With HISS+SOC, we obtain for MgLaAgSi2 (F222) a computed band gap of 0.00 eV.

With HISS, we obtain for Sn3Si2 (R3m) a computed band gap of 0.52 eV.

Calculations on V4NiPd (Cmmm) with DFT-HSE06 yield a computed band gap of 0.00 eV.

Calculations on CaAlSnGe2 (Cm) with r²SCAN+SOC yield a computed band gap of 0.00 eV.